DFT results

We ran DFT-r2SCAN on a neutral titanium vacancy defect in Co3 Ru3 Ti1 W1 (P4mm) (32-atom cell) and found that its N(E) within ~0.4 eV of E$_{F}$ is 1.125 states/eV per atom. We ran DFT-PBEsol on Hg substituting for Al (site 1 of 2) in WPt12Al3 (P4/mmm) (1 in 6) and found that its N(E) within ~0.4 eV of E$_{F}$ is 0.561 states/eV per atom. When Ti4C2GeSn (P-6m2) is calculated with r²SCAN+SOC, the N(E) within ~0.4 eV of E$_{F}$ is 0.423 states/eV per atom. When Mo substituting for Zr in ZrNi2P2 (I4/mmm) (1 in 5) is calculated with N12, the N(E) within ~0.4 eV of E$_{F}$ is 0.405 states/eV per atom. We ran HSE12 on CaSi3 (I4/mmm) and found that its N(E) within ~0.4 eV of E$_{F}$ is 0.262 states/eV per atom. When nickel-site chromium in δ-Al$_{3}$Ni$_{2}$ (1 in 12) is calculated with DFT-PBEsol, the N(E) within ~0.4 eV of E$_{F}$ is 0.345 states/eV per atom, the spin polarisation in the vicinity of the Fermi level is -3.69 %, the M$_{tot}$ per cell is 3.004 Bohr magnetons and the highest spin magnetic moment among all atomic sites is 2.422 Bohr magnetons. We ran DFT-r2SCAN on Ag substituting for Au in MgScPtAu (F-43m) (1 in 16) and found that its N(E) within ~0.4 eV of E$_{F}$ is 0.475 states/eV per atom. When Ag4 Cu4 O5 P1 (C2) (close pair) is calculated with DFT-HSE06 (remark: doubtful: the cells may be in different spin or electronic states, so their differences needn't come from the stated change), the N(E) within ~0.4 eV of E$_{F}$ is 0.025 states/eV per atom and the M$_{tot}$ per cell is 4 Bohr magnetons. We ran HSEsol on nitrogen-site sulfur in Ba6 N1 Pd1 (R$\bar{3}$) (1 in 4) and found that its N(E) within ~0.4 eV of E$_{F}$ is 0.814 states/eV per atom. When a neutral magnesium vacancy defect in Mg1 Rh4 Zr3 (R$\bar{3}$m) (32-atom cell) is calculated with DFT-r2SCAN, the N(E) within ~0.4 eV of E$_{F}$ is 0.672 states/eV per atom. When Sb substituting for Cu in Ag2CuSiS4 (I-4) (1 in 4) is calculated with DFT-r2SCAN, the N(E) within ~0.4 eV of E$_{F}$ is 0.464 states/eV per atom. We ran WC on N substituting for O in Y5Ge3O (P63/mcm) (1 in 4) and found that its N(E) within ~0.4 eV of E$_{F}$ is 0.366 states/eV per atom. When a neutral zirconium-on-gold antisite in Au1 Ga1 Zr4 (P4/mcc) (24-atom cell) is calculated with DFT-PBEsol, the N(E) within ~0.4 eV of E$_{F}$ is 1.133 states/eV per atom. When Mo3 S1 Te7 Ti1 (Pm) is calculated with rVV10, the N(E) within ~0.4 eV of E$_{F}$ is 0.535 states/eV per atom. When indium-site silicon (site 2 of 3) in Ag1 Ca2 In8 (P4/mmm) (1 in 32) is calculated with DFT-PBEsol, the N(E) within ~0.4 eV of E$_{F}$ is 0.431 states/eV per atom. When Tl substituting for Al (site 1 of 3) in Sr2MgAu3Al4 (C222) (1 in 12) is calculated with DFT-r2SCAN, the N(E) within ~0.4 eV of E$_{F}$ is 0.457 states/eV per atom.